DFT results

At the PBEsol level, Cu2AgAl3S6 (space group C2) (remark: doubtful) shows a static permittivity of 8.8.
At the LDA level, Al4NbZr (space group F-43m) shows a density of states within about 0.2 eV of the Fermi level of 0.387 states/eV per atom.
According to mBEEF, W3S5Te (space group Cm) (remark: doubtful: it includes the strain energy of another functional's geometry) has an energy of formation of -0.60 eV/atom.
According to PBEsol, ordered In0.5Ga0.5S (space group Pmn2_1) has an energy of formation of -0.56 eV/atom.
According to GFN1-xTB (tight binding), ordered WS0.75Se1.25 (space group P3m1) (remark: doubtful: it relaxed to a cell whose proportions differ from the given one's by over 8%) has a lowest optical phonon at the zone centre (negative if imaginary) of 15.64 cm⁻¹.
At the r2SCAN level, Cu2MgGeTe2Se2 (space group Fmm2) shows a density of 5.207 g/cm³, a mean distance to the nearest neighbour of 2.487 Å, a lattice constant a of 8.400 Å, a lattice constant b of 8.427 Å, a lattice constant c of 11.48 Å and a mean distance from Se to its 4 nearest neighbours of 2.480 Å.
At the HSE06 level, YZrB4 (space group P6/mmm) (1 + 1 superlattice) shows a density of states within about 0.4 eV of the Fermi level of 0.190 states/eV per atom, a shear modulus (Hill average) of 210.6 GPa, a Young's modulus (Hill average) of 472.3 GPa, an elastic constant C11 of 504.3 GPa, an elastic constant C12 of 42.66 GPa and an elastic constant C13 of 92.96 GPa.
According to PBEsol, CaGe (space group Cmcm) (-3% biaxial strain in the (001) plane) has a density of states within about 0.2 eV of the Fermi level of 0.430 states/eV per atom, a mean Fermi velocity of 3.829 10⁵ m/s, an energy relative to the unstrained cell of 15.80 meV/atom and a mean in-plane stress, positive in tension of -3.723 GPa.
At the r2SCAN level, NbYO4 (space group P2/c) shows a calculated band gap of 3.88 eV. Experimentally, NbYO4 (C2/c) has a band gap of 4.1 eV.
At the rVV10 level, HfZrSnS6 (space group P312) shows an elastic constant C33 of 36.76 GPa, an elastic constant C44 of 8.27 GPa and a Poisson's ratio (Hill average) of 0.269.
At the HSE06+D3 level, PdS2Cl6 (space group P-1) (at 3 GPa) shows a calculated band gap of 2.80 eV.
At the r2SCAN level, ferroelectric NbLiO3 (space group R3c) (+2.4% uniaxial strain along [0001]) shows a lowest optical phonon at the zone centre (negative if imaginary) of 157.2 cm⁻¹, a mean lattice thermal conductivity at 300 K of 4.243 W/(m K), a lattice thermal conductivity across the c axis at 300 K of 3.790 W/(m K), a lattice thermal conductivity along the c axis at 300 K of 5.147 W/(m K) and a mean lattice thermal conductivity at 300 K with a single isotope of each element of 4.249 W/(m K). When unstrained NbLiO3 (R3c) is measured, the thermal conductivity is 4.2 W/(m K) (300 K, may be up to 25% too high), the thermal conductivity is 4.5 W/(m K) (single crystal, in the basal plane, 300 K) and the thermal conductivity is 4.4 W/(m K) (single crystal, along c, 300 K).